crystal, case, functional, result
the reactant complex of the gas-phase ligand exchange TaBr5 + AlH(CH3)2 → TaHBr4 + Al(CH3)2Br, singlet, ωB97X-D3(BJ), Ta-Br distance (bond that the reaction breaks) 2.68 Å; Ta-Br Mayer bond order (bond that the reaction breaks) 0.61; Al-H distance (bond that the reaction breaks) 1.58 Å; Al-H Mayer bond order (bond that the reaction breaks) 0.98; Ta-H distance (bond that the reaction forms) 4.06 Å; Ta-H Mayer bond order (bond that the reaction forms) 0.00
insertion TaBr5(g) + SiCl2(g) → Ta(SiBrCl2)Br4(g), -, ωB97X-D3(BJ), Ta-Br distance (reacting bond in the first reactant) 2.46 Å; Ta-Br Mayer bond order (reacting bond in the first reactant) 1.15; Hirshfeld charge on the Ta in the first reactant 0.48 e
gas-phase silyl group transfer between TaBr5 and SiH4 producing Ta(SiH3)Br4 and HBr, -, ωB97X-D3(BJ), Ta-Br distance (reacting bond in the first reactant) 2.46 Å; Ta-Br Mayer bond order (reacting bond in the first reactant) 1.15; Hirshfeld charge on the Ta in the first reactant 0.48 e; H-Si distance (reacting bond in the second reactant) 1.48 Å; H-Si Mayer bond order (reacting bond in the second reactant) 0.96